First-principles data

When near-interface O interstitial in the o-HfO2(100)/a-SiO2 stack (5.6 Å into the orthorhombic HfO2 from interface 2, bonded to 3 Hf + 1 O at charge 0, bonded to 3 Hf at charge -2) is calculated with HSE (remark: one site in one model; a metastable level; this method missed its lab check), the (0/-1) charge transition level above the VBM of orthorhombic HfO2 is 2.90 eV, the trap depth ε(0/-1) below the o-HfO2 CBM is 3.13 eV, the trap energy E_T − E_V for the 0/-1 transition, with respect to the a-SiO2 valence band is 3.30 eV, the conduction band minimum of amorphous SiO2 minus the (0/-1) charge transition level is 4.17 eV, the (-1/-2) charge transition level above the VBM of orthorhombic HfO2 is 1.83 eV and the trap depth ε(-1/-2) below the o-HfO2 CBM is 4.20 eV.